Crystal, Symmetry, Case, Functional, Remark, Static dielectric constant, measured
NaNO3, R32, -, DFT (PBE), -, 6.4, NaNO3 (R-3c): static permittivity = 5.2 (293 K)
yttrium oxide, "R3̄c, #167", -, DFT (PBEsol), -, 15.7, "Y2O3 (cubic, Ia-3): static permittivity = 15"
C₂SiTi, "P6₃mc, #186", -0.8% biaxial strain in the (11-20) plane, DFT (PBE), doubtful, 19.1, -
niningerite (magnesium sulfide), -, +1% biaxial strain in the (001) plane, DFT (PBEsol), -, 15.7, "unstrained MgS (rock salt, Fm-3m): static permittivity = 11"
Al₂InP₃, "Pmm2, #25", "-3.6% biaxial strain in the (010) plane, other dimensions held", DFT (PBE), doubtful, 11.0, -
As₂Ga₃P, "I4̄m2, #119", -, DFT (PBE), doubtful, 15.4, -
F₂HIn, "P4/mmm, #123", "+3% biaxial strain in the (001) plane, other dimensions held", DFT (PBE), -, 11.5, -
defect chalcopyrite cadmium indium telluride, -, -0.8% uniaxial strain along [001], DFT (PBEsol), doubtful, 13.4, -